Task: estimate the DFT (r2SCAN) result for ZnCd2O3 [Cc] (at a pressure of 5 GPa).
Answer: maximum first-shell bond length around zinc 1.956 Å and volumetric change -3.864 %

Q: What does DFT (r2SCAN) give for zinc metagermanate [Amm2] (+3% [010] uniaxial strain)?
A: The maximum first-shell bond length around zinc is 2.101 Å and the avg. transverse strain εT is -1.113 %.

Q: What does DFT (r2SCAN) give for ZnPt2Rh [Cmmm]?
A: The maximum first-shell bond length around zinc is 2.758 Å.

Q: What does hybrid DFT (HSE06) give for ZnCd2PbSe4 [Pm] ((001) plane strained biaxially by -1.2%)?
A: The maximum first-shell bond length around zinc is 2.567 Å and the out-of-plane strain normal to (001) is 0.782 %.

Task: estimate the hybrid DFT (HSE06) result for Zn3HgS2Se2 [Pm] (+1% [100] uniaxial strain).
Answer: maximum first-shell bond length around zinc 2.511 Å and avg. transverse strain εT -0.254 %

Task: estimate the DFT (r2SCAN) result for Mg2ZnO3 [Immm] (at 4 GPa).
Answer: maximum first-shell bond length around zinc 2.127 Å and volumetric change -2.118 %

Task: estimate the DFT (r2SCAN) result for CdZnN12 [P1].
Answer: maximum first-shell bond length around zinc 2.012 Å

Task: estimate the hybrid DFT (HSE06) result for strontium zincate [Pnma] (at a pressure of 8 GPa).
Answer: maximum first-shell bond length around zinc 2.048 Å and volumetric change -7.309 %

Q: What does DFT (r2SCAN) give for Sn2Zn2Cu4Se7S [P1] (at a pressure of 4.5 GPa)?
A: The maximum first-shell bond length around zinc is 2.435 Å and the volumetric change is -5.835 %.

Task: estimate the DFT (r2SCAN) result for Zn4BeSe3Te2 [Imm2].
Answer: maximum first-shell bond length around zinc 2.605 Å